* AuVNb (Cmmm, no. 65): GGA-PBEsol bulk elastic modulus 197 GPa
* TaNa$_{2}$RbSe$_{4}$(100) slab (I$\bar{4}$2m, no. 121), t$_{film}$ = 15.1 Å: BEEF-vdW (remark: doubtful: it includes the strain energy of another functional's geometry) surface energy σ 0.24 J/m^2
* Sn4SeTe3 (P2/c): optB88-vdW theoretical electronic band gap 0.00 eV
* TaRhCoZn (F-43m): PET-OMat-S (machine-learned potential) V/N 14.1 Å^3/atom
* CoSn$_{2}$ (cobalt distannide) (I4/mcm, no. 140): optB88-vdW density of states within about 0.4 eV of the Fermi energy 0.575 states/eV per atom
* NiPt$_{2}$CoFe$_{6}$(110) slab (P4mm, no. 99), t$_{film}$ = 3.8 Å: GGA-PBEsol WF 4.95 eV
* BaTeSe2 (C2/c): GGA-PBEsol theoretical HOMO-LUMO gap 0.108 eV
* Ge10Si5C (Pm), neutral Ge vacancy (site 6 of 10), 64-atom cell: GFN1-xTB (tight binding) density of states within about 0.4 eV of the Fermi energy 0.191 states/eV per atom
* Mg$_{2}$Sr$_{3}$ (P4/mmm, no. 123): GGA-PBEsol (remark: without LO-TO splitting) highest phonon wavenumber at q = 0 (without LO–TO splitting) 170 cm-1
* chalcopyrite silver indium selenide, $\mathrm{Hg_{In}}$, 1/10 substitution: PET-MAD-S 1.6 (machine-learned potential) substitutional energy 1.60 eV
* Al$_{2}$GaAs$_{3}$ (Cmc2$_{1}$, no. 36), neutral $\mathrm{V_{Ga}}$, 72 atoms per supercell: r²SCAN average outward movement of the atoms coordinating the defect site -0.080 Å, maximum host-atom displacement 0.150 Å
* Co$_{2}$Fe$_{8}$Si(100) slab (C2/m, no. 12), t$_{film}$ = 13.7 Å: HSE06 density of states within about 0.2 eV of the Fermi energy 0.288 states/eV per atom, spin polarization near the Fermi level -18.26 %, largest local magnetic moment (spin contribution) 3.211 μ_B